Crystal & Space group & Functional & Remark & Compression modulus [GPa] \\
\hline
Ga4Se3S & Cm & r2SCAN+D3(BJ) & - & 32 \\
CrWB8 & Pmmm & MACE-MPA-0 (machine-learned potential) & - & 311 \\
Mn$_4$AlC$_2$As & P$\bar{6}$m2 & MACE-MPA-0 (machine-learned potential) & - & 88 \\
Fe$_3$Al$_2$Si & P6$_3$/mmc & MACE-MPA-0 (machine-learned potential) & - & 170 \\
BaNbP$_2$O$_8$ & P$\bar{3}$m1 & PBEsol & - & 72 \\
NiCu6 & C2/m & MEAM (force field) & - & 149 \\
Ti4C3Ge & P63/mmc & SevenNet-0 (machine-learned potential) & - & 185 \\
CoAu$_2$Zn$_5$ & I4/mmm & PET-OMat-S (machine-learned potential) & - & 111 \\
Ta5VCrGa & Pmm2 & PBEsol & - & 197 \\
RhNi$_2$Te$_6$ & P$\bar{3}$1m & PBEsol & - & 64 \\
Cr$_4$Ru$_8$BeSn$_3$ & Pm$\bar{3}$m & LDA & not the ground state & 258 \\
Co$_5$PtNi$_2$ & Cm & PET-OMat-S (machine-learned potential) & - & 193 \\